Computed values

rev-vdW-DF2 predicts that tantalum(IV) oxide (TaO2) (I4_1/a, no. 88) (remark: not checked against measurements) has a harmonic-phonon reaction enthalpy for formation from solid Ta and O2 gas (298 K, 1 bar) of -2.741 eV per atom.
r2SCAN+rVV10//rev-vdW-DF2 predicts that vanadium(IV) chloride (VCl4) (P2_1/c, no. 14) (remark: not checked against measurements; open d shells are described poorly without a U) has a harmonic-phonon reaction enthalpy for formation from solid V and Cl2 gas (298 K, 1 bar) of -1.440 eV per atom.